Computed values

* In2VF6 (space group C2/m, no. 12), spins antiparallel between neighbouring (001) planes: BEEF-vdW maximum site-projected spin moment 1.073 μB
* Na2CdMnCl6 (space group R3, no. 146): vdW-DF-cx maximum site-projected spin moment 4.559 μB
* Cs2MnF6 (space group P-3m1), -1% biaxial strain in the (0001) plane: DFT-HSE06 maximum site-projected spin moment 2.883 μB
* Rb2MoOCl5 (space group I4mm), -1% biaxial strain in the (110) plane: mBJ maximum site-projected spin moment 0.943 μB
* NaCuMnSe2 (space group Cm), -1.6% biaxial strain in the (001) plane: DFT-HSE06 maximum site-projected spin moment 4.373 μB
* Ba2Co3Sb2O2 (space group I4/mmm): DFT-HSE06 (remark: doubtful) maximum site-projected spin moment 2.683 μB
* Ca2CoAlO6 (space group C2/m, no. 12): DFT-HSE06 (remark: doubtful: the run may have ended in a false, metastable or unconverged electronic or spin state) maximum site-projected spin moment 0.997 μB
* BaIrPtO6 (space group P312, no. 149), biaxially strained by -0.5% in the (0001) plane: DFT-r2SCAN maximum site-projected spin moment 1.365 μB, total energy per atom referenced to zero strain 0.571 meV/atom, direction-averaged in-plane stress σ_ip (positive for tension) -1.026 GPa
* KRbNaHoF6 (space group P4/nmm, no. 129): DFT-PBEsol maximum site-projected spin moment 3.848 μB, energy relative to the F-43m ordering 50.48 meV/atom
* V4S6TeSe (space group P1, no. 1): HSE06+D3(BJ) maximum site-projected spin moment 1.293 μB
* Ni2GeO4 (space group Fd-3m, no. 227), under an applied pressure of 2.5 GPa: DD-r2SCANH maximum site-projected spin moment 1.715 μB, median optical excitation energy 10.37 eV; vs measured: Ni2GeO4 (spinel, Fd-3m) at ambient pressure: ordered moment 2.2 μB (for Ni, neutron diffraction)
* Cs2LiCrBr6 (space group P-3m1, no. 164), magnetic ordering: UUD: LDA+U maximum site-projected spin moment 2.983 μB, energy relative to the ferromagnetically initialized state 0.138 meV per Cr atom